Simulation summary

formula, case, functional, remark, result
amorphous In-Ga-Zn oxide (In:Ga:Zn = 4:1:1), "O atom (bonded to 2 Ga and 1 Zn; 2.64 Å from the defect) at an O vacancy holding one H (charge +1; as H on metal; the missing O was bonded to 2 In and 2 Ga; nearest metals Ga at 1.8 Å, Ga at 2.0 Å, In at 2.3 Å, In at 2.4 Å and Ga at 3.4 Å)", r²SCAN, such values missed their lab check; a learned potential made the glass, C_Q(¹⁷O) 4.03 MHz; ηQ 0.67
"In-Ga-Zn oxide (amorphous, 1:3:2 metal atomic ratio)", "O atom (bonded to 2 Ga and 1 Zn; 3.10 Å from the defect) at an O vacancy (charge +2; the missing O was bonded to 2 Ga and 1 Zn; nearest metals Ga at 2.3 Å, Zn at 2.7 Å, Ga at 3.2 Å, Ga at 3.4 Å and Zn at 3.5 Å)", LAK on r2SCAN geometries, such values missed their lab check; a learned potential made the glass, C_Q(¹⁷O) -4.12 MHz
low-density a-InGaZnO4 (ρ = 5.24 g/cm³), "O atom (bonded to 2 Ga and 1 Zn; 2.85 Å from the defect) at an O vacancy holding one H (charge -1; as H on metal; the missing O was bonded to 2 Ga and 1 Zn; nearest metals Ga at 2.0 Å, Ga at 2.2 Å, In at 2.6 Å, Zn at 2.6 Å and Ga at 3.3 Å)", r²SCAN, "such values missed their lab check; a learned potential made the glass; it may ionize in a larger cell; metals trap two of the electrons, and in HSE06 such forms are almost never as stable as charge +1", C_Q(¹⁷O) -4.79 MHz; ηQ 0.76
"In-Ga-Zn oxide (amorphous, 3:1:2 metal atomic ratio)", "O atom (bonded to 2 In and 2 Ga at 1.86 to 2.52 Å), pristine structure from quench run 3", r²SCAN, such values missed their lab check; a learned potential made the glass, C_Q(¹⁷O) 3.72 MHz; ηQ 0.82
In-Zn-O in the amorphous phase (In:Zn at. ratio 1:1), "O atom (bonded to 3 In and 1 Zn; 3.86 Å from the defect) at interstitial H (charge +1; as a hydroxyl; nearest metals Zn at 2.5 Å, In at 2.6 Å, In at 2.6 Å, Zn at 2.6 Å and Zn at 2.9 Å)", HSE06 on r2SCAN geometries, such values missed their lab check; a learned potential made the glass; includes a lasting rearrangement of the glass, C_Q(¹⁷O) 2.29 MHz
Ga-Zn-O in the amorphous phase (Ga:Zn at. ratio 2:1), "O atom (of a hydroxyl; neighbours Ga at 1.85 Å (which has 4 O), Ga at 1.97 Å (4 O); H at 0.984 Å; 0.98 Å from the defect) at interstitial H (charge -1; as a hydroxyl; nearest metals Ga at 2.5 Å, Ga at 2.5 Å, Zn at 2.9 Å, Ga at 3.0 Å and Ga at 3.2 Å)", LAK on r2SCAN geometries, "such values missed their lab check; a learned potential made the glass; metals trap two of the electrons, and in HSE06 such forms are almost never as stable as charge +1; includes a lasting rearrangement of the glass", C_Q(¹⁷O) 6.57 MHz; ηQ 0.86
amorphous In-Ga-Zn oxide (In:Ga:Zn = 10:1:1), "O atom (bonded to 3 In; 2.66 Å from the defect) at an O vacancy holding one H (charge -1; as H on metal; the missing O was bonded to 3 In and 1 Zn; nearest metals In at 1.7 Å, In at 2.0 Å, In at 2.3 Å, In at 3.5 Å and In at 3.9 Å)", LAK on r2SCAN geometries, "such values missed their lab check; a learned potential made the glass; it may ionize in a larger cell; metals trap two of the electrons, and in HSE06 such forms are almost never as stable as charge +1", C_Q(¹⁷O) 4.49 MHz
"In-Ga-Zn oxide (amorphous, 1:1:2 metal atomic ratio)", "O atom (bonded to 1 Ga and 2 Zn; 2.99 Å from the defect) at an O vacancy holding one H (charge +1; as H on metal; the missing O was bonded to 1 Ga and 2 Zn; nearest metals Ga at 1.8 Å, Zn at 2.0 Å, Zn at 2.5 Å, Zn at 3.5 Å and Zn at 3.7 Å)", HSE06 on r2SCAN geometries, such values missed their lab check; a learned potential made the glass, C_Q(¹⁷O) 5.14 MHz
In-Zn-O in the amorphous phase (In:Zn at. ratio 1:2), "O atom (bonded to 4 Zn; 2.65 Å from the defect) at an O vacancy holding one H (charge -1; as H on metal; the missing O was bonded to 1 In and 3 Zn; nearest metals In at 1.9 Å, Zn at 1.9 Å, Zn at 2.3 Å, Zn at 2.4 Å and Zn at 3.6 Å)", r²SCAN, "such values missed their lab check; a learned potential made the glass; it may ionize in a larger cell; metals trap two of the electrons, and in HSE06 such forms are almost never as stable as charge +1", C_Q(¹⁷O) -2.42 MHz; ηQ 0.84
"In-Ga-Zn oxide (amorphous, 1:1:4 metal atomic ratio)", "O atom (bonded to 1 Ga and 3 Zn; to 1 Ga and 2 Zn without the defect; 2.41 Å from the defect) at an O vacancy holding one H (charge -1; as H on metal; the missing O was bonded to 1 Ga and 2 Zn; nearest metals Zn at 1.6 Å, Zn at 1.7 Å, Zn at 2.1 Å, Zn at 2.2 Å and Zn at 3.3 Å)", r²SCAN, "such values missed their lab check; a learned potential made the glass; it may ionize in a larger cell; metals trap two of the electrons, and in HSE06 such forms are almost never as stable as charge +1; includes a lasting rearrangement of the glass", C_Q(¹⁷O) 2.01 MHz; ηQ 0.86
amorphous In-Ga-Zn oxide (In:Ga:Zn = 3:2:1), "O atom (bonded to 1 In and 2 Ga; 3.30 Å from the defect) at an O vacancy (charge 0; the missing O was bonded to 2 In, 1 Ga and 1 Zn; nearest metals Zn at 1.7 Å, Ga at 1.7 Å, In at 2.6 Å, In at 3.0 Å and In at 3.7 Å)", r²SCAN, such values missed their lab check; a learned potential made the glass, C_Q(¹⁷O) -4.19 MHz; ηQ 0.80
amorphous Ga2O3 (a-Ga2O3), "O atom (bonded to 3 Ga; 3.49 Å from the defect) at interstitial H (charge +1; as a hydroxyl; nearest metals Ga at 2.2 Å, Ga at 2.3 Å, Ga at 2.6 Å, Ga at 2.9 Å and Ga at 2.9 Å)", HSE06 on r2SCAN geometries, such values missed their lab check; a learned potential made the glass; includes a lasting rearrangement of the glass, C_Q(¹⁷O) 5.08 MHz